DFT results

We ran r²SCAN+rVV10 on Sb2Te3 (space group R-3m) (tetradymite structure, in shear on (0001) along [1-100], other stresses relaxed) and found that its min. phonon freq. (4.4% shear strain, small-supercell q-points, excl. Γ acoustic modes, imaginary if < 0) is 0.90 THz.
When Ag3Sn (space group Pmmn) (D0a structure, axes b < c < a, in shear on (010) along [001], other stresses relaxed) is calculated with r2SCAN, the min. phonon freq. (9.6% shear strain, small-supercell q-points, excl. Γ acoustic modes, imaginary if < 0) is 1.57 THz.
When InAs (space group F-43m) (in compression along [111], other stresses relaxed) is calculated with r2SCAN (remark: past the first instability in r2SCAN), the frequency of the softest non-translational phonon mode in a small supercell under 20% compressive strain (negative values denote imaginary modes) is -0.39 THz.
We ran r2SCAN on tetragonal Nb-Al compound NbAl₃ (space group I4/mmm, No. 139) (TiAl3-type (D022) structure, pulled in tension along [100] under a constant hydrostatic tension of 2 GPa, other stresses allowed to relax, stress and strain zeroed at the hydrostatic state) (remark: past the first instability in r2SCAN) and found that its lowest phonon frequency at 15% tensile strain (small-supercell wavevectors, translational modes excluded, negative if imaginary) is -1.24 THz.
We ran r2SCAN on cubic SiC (space group F4̄3m, No. 216) (under hydrostatic tension) and found that its lowest phonon frequency on a small supercell's q-grid at mean linear strain ε = 12% (zone-centre acoustic modes omitted, negative for an unstable mode) is 8.04 THz.
When cubic nickel silicide (Ni₃Si) (space group Pm3̄m, No. 221) (L1_2 phase, under uniaxial tensile stress along [100]) is calculated with r2SCAN (remark: run without spin, though a magnetic state lies lower at the highest stress; past the first instability in r2SCAN), the lowest phonon frequency at 5% tensile strain (small-supercell wavevectors, translational modes excluded, negative if imaginary) is -0.43 THz, the lowest phonon frequency at 7.5% tensile strain (small-supercell wavevectors, translational modes excluded, negative if imaginary) is -1.50 THz, the lowest phonon frequency at 10% tensile strain (small-supercell wavevectors, translational modes excluded, negative if imaginary) is -2.10 THz, the lowest phonon frequency at 15% tensile strain (small-supercell wavevectors, translational modes excluded, negative if imaginary) is -3.57 THz and the lowest phonon frequency at 25% tensile strain (small-supercell wavevectors, translational modes excluded, negative if imaginary) is -5.50 THz.